At the rev-vdW-DF2 level, Pt3S2Se2Te2 (P3m1) shows an electronic density of states near the Fermi level (within about 0.4 eV) of 0.332 states/eV per atom.
According to DFT (r2SCAN), Zn3SnSi2O9 (C2) (remark: doubtful) has a direction-averaged hole mass mh (harmonic mean) of 1.987 m_0.
According to DFT (r2SCAN), B substituting for C (next to 6 Nb) in Nb3WAl2C2 (P3m1) (1 in 8) has a lattice parameter a of 3.094 angstrom, a lattice constant c of 13.78 angstrom, an average nearest-neighbor distance at the 6-coordinate dopant site of 2.207 angstrom and a relative change in mean atomic volume of 0.553 %.
According to DFT-PBEsol, Sc₂RuIr (No. 225) has an electronic density of states near the Fermi level (within about 0.2 eV) of 0.453 states/eV per atom and a mean carrier speed at the Fermi energy of 7.353 10⁵ m/s.
At the hybrid DFT (HSE06) level, the (110) surface of Y₅CuIn₄ (No. 123) (9.9 Å thick layer) shows an electronic density of states near the Fermi level (within about 0.2 eV) of 0.566 states/eV per atom.
At the DFT (r2SCAN) level, the (100) surface of SrMoNiP₂ (No. 119) (3.9 Å thick layer) shows an E_surf of 1.22 J/m^2.
At the MACE-MPA-0 (machine-learned potential) level, the (100) surface of SrAgZn2In (Imm2) (8.6 Å film) shows an E_surf of 0.64 J/m^2.
At the DFT (r2SCAN) level, RbKLi₂Se₂ (No. 99) shows a computed largest gap near EF of 3.029 eV and a computed HOMO-LUMO energy gap ΔEHL of 3.029 eV.
At the r2SCAN+rVV10 level, neutral platinum on the zinc site (PtZn) in ScPt₂Zn (No. 139) (32-atom supercell, referenced to the pure elements) shows a formation energy of -0.16 eV.
According to SevenNet-0 (machine-learned potential), Co₂Pt₂Ni₅ (No. 12) has a bulk modulus of 248 GPa.
According to DFT (r2SCAN), the (111) surface of fcc Ni (6.0 Å thick layer) has a computed energy gap of 0.00 eV. When bulk Ni (Fm-3m) is measured, the band gap is 0 eV (a metal, no gap).
At the DFT-PBEsol level, VFeNiZn₃ (No. 139) (remark: doubtful) shows a computed energy gap of 0.00 eV.
According to DFT-PBEsol, palladium substituting for silver (PdAg) in Mg₃La₄Ag (No. 123) (site fraction 1/4) has an electronic density of states near the Fermi level (within about 0.4 eV) of 0.989 states/eV per atom.
At the rev-vdW-DF2 level, SnCdSe₂ (No. 160) (remark: doubtful: two programs disagree under rev-vdW-DF2) shows an average volume per atom of 30.5 Å³ per atom.
According to SOGGA, Sc₃Se (No. 1) has an electronic density of states near the Fermi level (within about 0.4 eV) of 1.200 states/eV per atom.
According to hybrid DFT (HSE06), Sn substituting for Au in Au (Im-3m) (1 in 54) has an electronic density of states near the Fermi level (within about 0.4 eV) of 0.268 states/eV per atom.
According to DFT-PBEsol, Au3In2Sb (Cmcm) has an electronic density of states near the Fermi level (within about 0.4 eV) of 0.370 states/eV per atom, a Voigt–Reuss–Hill shear modulus of 20.86 GPa, an E_VRH of 58.14 GPa, a Poisson's ratio (Voigt–Reuss–Hill average) of 0.394, an aggregate compressional wave velocity VP of 3.186 km/s and a transverse sound velocity vt of the polycrystalline aggregate of 1.334 km/s.
According to SG4, MoRhP (No. 62) (remark: doubtful: it includes the strain energy of another functional's geometry) has an E_form of -0.73 eV per atom.
At the DFT-PBEsol level, the (101) surface of Fe2Pt2Ni3 (I4/mmm) (7.8 Å film) shows a computed energy gap of 0.00 eV.
According to r2SCAN+D3(BJ)-ATM, the (010) surface of Ga₄BNP₄ (No. 8) (3.6 Å thick layer) has an E_surf of 0.63 J/m^2.
At the DFT (r2SCAN) level, a neutral cadmium-site vacancy (VCd) in CsLiCdO₂ (No. 12) (cell size N_atoms = 30) shows a net spin magnetisation per cell of 2 μB and a max. atomic spin moment ms of 0.421 μB.
According to DFT-PBEsol, a (0001)-oriented film of Ti₄Al₃ (approximately 11 Å thick, with Si on the outermost Al sites) has a mean nearest-neighbour distance of 2.640 angstrom, an out-of-plane distance between the outermost atoms of 8.832 angstrom and a substituent–host nearest-neighbor distance in the film of 2.551 angstrom.
At the hybrid DFT (HSE06) level, the (112̄0) surface of TaSn₂ (No. 180) (11.6 Å thick layer) (remark: doubtful: it includes the strain energy of another functional's geometry) shows an E_surf of 1.28 J/m^2.
According to hybrid DFT (HSE06), chlorine substituting for sulfur (ClS) in AgCuHgGeS₄ (No. 82) (site fraction 1/16) has a computed largest gap near EF of 0.864 eV and a computed HOMO-LUMO energy gap ΔEHL of 0.000 eV.